Simulation summary

According to GGA-PBEsol, the (010) intermetallic Mg₂Y₃Au₃In surface in Amm2 (19.5 Å film) has an E_vac − EF of 3.53 eV. According to r2SCAN+D3(BJ), a neutral Se-on-S antisite (site 3 of 4) in SnSSe in P3m1 (36-atom cell, from the pure elements) has a defect formation enthalpy ΔHf of 0.17 eV. According to HSE, a (110) thin film of intermetallic Co₂PtNi₂ (about 7 Å thick (on the ordered crystal's own axes), with Al for the outermost Pt) has a computed Eg of 0.00 eV. At the LDA level, the (100) CaB₂C₂ surface in I4/mcm (8.0 Å film) (remark: doubtful: it includes the strain energy of another functional's geometry) shows a surface energy γ of 2.69 J/m². According to HSE, a (100) slab of Na₂HgSnSe₄ (sodium mercury tin selenide) in I4̄ (10.1 Å film) has a surface energy γ of 0.20 J/m². According to HSE, ordered CuCNSe₀.₅S₀.₅ in Cm has an average distance between each S atom and its closest neighbour of 1.659 Å and an average distance between each Se atom and its closest neighbour of 1.815 Å. According to SevenNet-0 (machine-learned potential), Sr substituting for Ca in CaNi3Si2 in P6/mmm (1 in 6) has an energy of substitution of 0.51 eV. According to r²SCAN, substitutional Mg on the In site (MgIn) (6-fold site) in intermetallic Pt₂In₃ in P3̄m1 (1 in 18) has an electronic density of states near the Fermi level (within about 0.4 eV) of 0.228 states/eV per atom.